Calculated properties

formula; space group; case; experimental value; method; remark; result
Al2GaInP3As; Pmm2; -; -; DFT (PBE); -; "volumetric mass density 3.699 g/cm^3; mean nearest-neighbour distance 2.416 Å; cell length a 4.008 Å; b-axis lattice constant 8.030 Å; lattice parameter c 5.669 Å; mean Ga–neighbor distance (4 nearest neighbors) 2.434 Å"
InGa3Se2S2; P3m1; neutral Ga-on-In antisite, 32-atom cell; -; HSE06@PBE; -; "calculated largest E_g near the Fermi energy 1.723 eV; calculated gap between the highest occupied and lowest unoccupied levels 1.723 eV"
B2 WTa; -; (110) surface plane, d_slab = 6.9 Å; -; DFT (PBE); -; "mean nearest-neighbour distance 2.776 Å; film thickness t from the outermost nuclear positions 4.533 Å; minimum atomic pair distance r_min 2.766 Å"
AgAu2Zr5Hf; Fmm2; (100) surface plane, d_slab = 9.2 Å; -; DFT (r2SCAN); -; surface formation energy 1.85 J/m2
In3AlGa4O12; R3; -; -; DFT (PBE); -; alloy formation enthalpy from the R-3 parent compounds GaAlO3 and GaInO3 26.20 meV/atom
marcasite FeTe2; Pnnm; (001) surface, 7.8 Å film; -; SevenNet-l3i5 (machine-learned potential); -; surface formation energy 0.67 J/m2
PtTiSe4; P-3m1; -; -; r2SCAN+rVV10; -; density of electronic states g(E) within roughly 0.4 eV on either side of the Fermi level 0.258 states/eV per atom
antiferrodistortive TiSrO3; -; (100) surface plane, d_slab = 11.1 Å; -; DFT (r2SCAN); doubtful: it includes the strain energy of another functional's geometry; surface formation energy 1.15 J/m2
ε-GaTe; -; substitutional Zn impurity at the Ga site (site 1 of 2), 1 of 16 replaced; -; PBE+D3(BJ); doubtful: the moment doesn't fit the electron count, so bands are partly filled on this k-mesh; calculated gap between the highest occupied and lowest unoccupied levels 0.000 eV
RuTiSi; Pnma; (001) surface plane, d_slab = 10.9 Å; -; DFT (PBE); -; vacuum work function 3.63 eV
Sb2Se2Te; R3m; sheet, 1 layer; -; r2SCAN+D3(BJ); doubtful; VBM depth below vacuum 5.04 eV
tetradymite-type Sb2SeTe2; R-3m; sheet, 1 layer; -; DFT (LDA); -; EA 4.49 eV
θ-Al2O3; -; (001) surface plane, d_slab = 5.5 Å; -; DFT (PBEsol); -; VBM depth below vacuum 6.65 eV
Mg3Ag; P6_3/mmc; (0001) surface plane, d_slab = 7.3 Å; -; DFT (PBEsol); doubtful; density of electronic states g(E) within roughly 0.2 eV on either side of the Fermi level 0.423 states/eV per atom
alpha-In2CdSe4; -; neutral Cd vacancy, supercell size: 28 atoms; -; DFT (LDA); -; "total spin moment m_s of the cell 1.998 μB; largest on-site spin moment 0.204 μB"
Ti2ZrHfMg2O10; Cm; -; -; DFT (r2SCAN); -; average volume per atom 12.3 A^3/atom
Te7Se5; P1; -; -; r2SCAN+D3(BJ)-ATM; doubtful: it relaxed to a cell whose proportions differ from the given one's by over 8%; calculated band gap E_g 0.42 eV
WC-type NbN; -; (11-20) surface plane, d_slab = 8.8 Å; NbN (phase not stated): work function 3.92 eV; DFT (LDA); -; vacuum work function 4.33 eV
CuAlGe2P4; I-4; Sn substituting for Al, 1 in 4; -; PET-MAD-S 1.6 (machine-learned potential); -; ΔE_sub 1.57 eV
Ga2SeS; P-3m1; 2D sheet, N = 2 layers; -; MACE-MPA-0+D3(BJ) (machine-learned potential); -; cleaving energy 0.37 J/m2
MoSSe; P-6m2; neutral S vacancy, supercell size: 24 atoms; -; r2SCAN+D3(BJ); -; "mean radial displacement of the defect's first coordination shell (positive outward) -0.017 Å; maximum change in position of a host atom 0.058 Å"
AlIn2P3; P-3m1; (10-10) surface plane, d_slab = 13.0 Å; -; DFT (PBE); -; vacuum work function 4.65 eV
TaFePb2O6; Fm-3m; neutral Fe antisite on the Ta site, supercell size: 40 atoms; -; DFT (r2SCAN); not the ground state; "total spin moment m_s of the cell 23 μB; largest on-site spin moment 3.984 μB"
AlGa5As6; P3m1; neutral Al antisite on the Ga site (site 3 of 5), 36-site supercell, all Δμ = 0 relative to the elemental phases; -; DFT (PBEsol); doubtful; formation enthalpy -0.25 eV
TiZrN; Pmn2_1; -; -; DFT (PBE); -; bulk elastic modulus 183 GPa
TiO2; -; (100) slab, ca. 14 Å thick, outermost oxygen exchanged for sulfur; -; DFT (PBE); -; "mean nearest-neighbour distance 1.958 Å; geometric thickness (center to center of the outermost atoms) 14.69 Å; substituent–host NN distance in the slab 2.313 Å"
TiHfSi2; Pmn2_1; (100) surface plane, d_slab = 5.5 Å; -; DFT (PBEsol); -; vacuum work function 4.01 eV
InAlPAs; R3m; (11-20) surface, 8.2 Å film; -; DFT (PBE); -; surface formation energy 0.53 J/m2
orthorhombic MgSiN2; -; substitutional Zn impurity at the Mg site, 1 of 8 replaced; -; MACE-MPA-0+D3(BJ) (machine-learned potential); -; ΔE_sub 1.65 eV
MoWSi4; C2/m; (100) surface plane, d_slab = 3.9 Å; -; DFT (PBE); -; "mean nearest-neighbour distance 2.509 Å; film thickness t from the outermost nuclear positions 2.468 Å; minimum atomic pair distance r_min 2.468 Å"
InP; -; (110) film, about 8 Å thick, with Sb for the outermost P; -; DFT (PBE); -; "mean nearest-neighbour distance 2.607 Å; geometric thickness (center to center of the outermost atoms) 7.620 Å; substituent–host NN distance in the slab 2.776 Å"
cotunnite-type CaF2; -; (010) surface plane, d_slab = 7.1 Å; -; DFT (PBE); -; EA 1.27 eV